Computed values

crystal & symmetry & functional & shear elastic modulus [GPa] & E [GPa] \\
\hline
silver chromium thiophosphate & C2/c, monoclinic & r2SCAN+rVV10 & 19 & 49 \\
Y2SiTe & R-3m, rhombohedral & r2SCAN+rVV10 & 42 & 105 \\
Sc3SnN2 & P63/mmc, hexagonal & r2SCAN+rVV10 & 102 & 247 \\
La4Ru & Pnma, orthorhombic & r2SCAN+rVV10 & 15 & 38 \\
NbGaGe & Cmcm & r2SCAN meta-GGA & 96 & 236 \\
TaAu5 & C2/m & r2SCAN meta-GGA & 26 & 74 \\
AgIrS2 & R-3m, rhombohedral & r2SCAN meta-GGA & 29 & 80 \\
CuGaGeTe4 & I-4, tetragonal & r2SCAN meta-GGA & 23 & 56 \\
Y5SbTe4 & I4/mmm, tetragonal & r2SCAN+rVV10 & 28 & 74 \\
Mg3Nb6O11 & P-3m1 & DFT (PBEsol) & 89 & 231 \\
Hf3Mn8Al & P3m1, trigonal & r2SCAN meta-GGA & 77 & 177 \\
Ta8W & I4/mmm, tetragonal & DFT (PBEsol) & 77 & 206 \\
SrLaTa2O3N3 & P1, triclinic & r2SCAN+rVV10 & 97 & 246 \\
GdThTe6 & Pm & r2SCAN+rVV10 & 8 & 22 \\
TiNbSn & Cmcm, orthorhombic & r2SCAN meta-GGA & 62 & 161 \\
Hg8Cd3RhTe8S4 & Cm, monoclinic & r2SCAN+rVV10 & 11 & 30 \\